- BaCaP₂As₂ (P1̄): HSE (remark: doubtful: it includes the strain energy of another functional's geometry) BaPAs–CaPAs mixing energy (P21/m endmembers as reference) 38.83 meV/atom